We ran r2SCAN with semicore states on an O atom (bonded to 1 In, 1 Ga and 1 Zn at 1.80 to 2.12 Å) in a-InGaZnO (In:Ga:Zn = 1:1:2) (no defects, quench #7) (remark: such values missed their lab check; a learned potential made the glass) and found that its nuclear quadrupole coupling constant C_Q of ¹⁷O is 5.18 MHz.

When a capacitor at V = 0 (film: wurtzite Al0.67Sc0.33N (0001), both electrodes: TiN (111) with Ti termination) (8 cation planes thick, ordered alloy with zigzag chains of the rarer cation, rock-salt TiN strained to fit the film, abrupt single-domain model, polarized from bottom to top, with one added N atom in the bottom electrode, one per 55 Å², neutral cell, planes counted from the interface that the polarization points away from) is calculated with r2SCAN+rVV10 (remark: not checked against measurements; the electrode is strained by up to 5.6%; an electrode reconstructed; the added atom left the layer that it was put in), the Fermi-level density of states of cation layer 7 is 0.0070 per eV per cation and the Fermi-level density of states of cation layer 8 is 0.027 per eV per cation.